DFT results

PBEsol+D3 gives CsCO3(11-20) (space group R-3c) (film 8.9 angstroms in thickness) a theoretical band gap of 0.00 eV. PBEsol gives Mn3Al3SiGe2 (space group Fmm2) a theoretical band gap of 0.36 eV. HSE12 predicts that the (001) surface of InTeS (space group P21/c) (13.2 Å film) has a theoretical band gap of 1.25 eV. HSE06 gives Li2TlAsS4 (space group I-42m) a theoretical band gap of 2.29 eV. HSE12s predicts that the (11-20) surface plane of hafnium zirconium bismuth antimonide (HfZrBiSb) (space group P-3m1) (film 8.2 angstroms in thickness) has a theoretical band gap of 0.00 eV. HISS gives the (010) surface plane of Ni7Zn3 intermetallic (space group C2/m) (film 3.6 angstroms in thickness) a theoretical band gap of 0.00 eV. r2SCAN predicts that Bi2AsSe(10-10) (space group R-3m) (film 10.6 angstroms in thickness) has a theoretical band gap of 0.00 eV. HSE06 gives Bi3SbTe6(010) (space group P2_1/m) (film 8.6 angstroms in thickness) a theoretical band gap of 1.29 eV. HSE03+SOC predicts that LaY4Al5 intermetallic (space group P4/mmm) has a theoretical band gap of 0.00 eV. HSE06 predicts that the (101) surface of Fe4Al3 (space group I4/mmm) (8.7 Å film) has a theoretical band gap of 0.00 eV. r2SCAN predicts that a (100) film of Y2Au2Pb (about 8 Å thick, with Cu for the outermost Au) has a theoretical band gap of 0.00 eV. HISS predicts that the (010) surface plane of hafnium niobium titanium oxide (HfNb2TiO8) (space group Imm2) (film 10.1 angstroms in thickness) has a theoretical band gap of 0.00 eV. HSEsol predicts that the (101) surface plane of Pt4NiAu intermetallic (space group P4/mmm) (film 10.7 angstroms in thickness) has a theoretical band gap of 0.00 eV. SCAN+rVV10 predicts that CaPdAgZn (space group R3m) has a theoretical band gap of 0.00 eV. HSE06+D3(BJ) predicts that a sheet of HfSTe (space group Pm) (1 layer) (remark: doubtful: the cells may differ in a second way, such as a distortion that only some of them made, so their differences needn't come from the stated change) has a theoretical band gap of 0.55 eV. HSE06 predicts that the (11-20) surface of SrBeAsH (space group P3m1) (5.9 Å film) has a theoretical band gap of 1.72 eV. HSE06 gives the (001) surface of V3SiC (space group Pnma) (22.2 Å film) a theoretical band gap of 0.00 eV. HSE06 gives the (110) surface plane of ScPd5Zn4 intermetallic (space group P4/mmm) (film 4.5 angstroms in thickness) a theoretical band gap of 0.00 eV. HSE06 predicts that CaGa2Sn intermetallic (space group Pnma) has a theoretical band gap of 0.00 eV. MVS predicts that the (110) surface plane of BaPtIn2 intermetallic (space group Cmcm) (film 8.4 angstroms in thickness) has a theoretical band gap of 0.00 eV. PBEsol predicts that KAg3ZrSeS3 (space group R3m) has a theoretical band gap of 1.27 eV. HSE12s+SOC gives the (100) surface plane of Ca2Pd2Ag intermetallic (space group Immm) (film 6.7 angstroms in thickness) a theoretical band gap of 0.00 eV. HSEsol predicts that a nanosheet of TaMoS2Se2 (space group P2/m) (2 ML) has a theoretical band gap of 0.00 eV. r2SCAN predicts that CdZn2Se2Te(11-20) (space group P3m1) (film 4.2 angstroms in thickness) has a theoretical band gap of 2.64 eV. r2SCAN+SOC predicts that the (100) surface of YOs2Si2 (space group I4/mmm) (4.1 Å film) has a theoretical band gap of 0.00 eV. r2SCAN gives the (010) surface of Ti3B4 (space group Immm) (4.8 Å film) a theoretical band gap of 0.00 eV. PBEsol+D3(BJ) predicts that the (010) surface plane of bismuth gallium selenide (BiGaSe3) (space group P2_1/m) (film 15.6 angstroms in thickness) (remark: doubtful: the cells may differ in a second way, such as a distortion that only some of them made, so their differences needn't come from the stated change) has a theoretical band gap of 0.92 eV. HSE06 gives the (11-20) surface plane of potassium scandium oxide (KScO2) (space group P6_3/mmc) (film 4.8 angstroms in thickness) a theoretical band gap of 3.21 eV. HSE06 predicts that the (100) surface of BaAu2GaSi (space group P4/nmm) (9.1 Å film) has a theoretical band gap of 0.00 eV. HSE06 gives Nb3MoCo4Si4 (space group Pm) a theoretical band gap of 0.00 eV. HISS gives the (110) surface plane of La2AgCu intermetallic (space group P4/mmm) (film 13.1 angstroms in thickness) a theoretical band gap of 0.00 eV. LDA gives the (110) surface plane of Zr2RuZn intermetallic (space group P4/mmm) (film 11.5 angstroms in thickness) a theoretical band gap of 0.00 eV.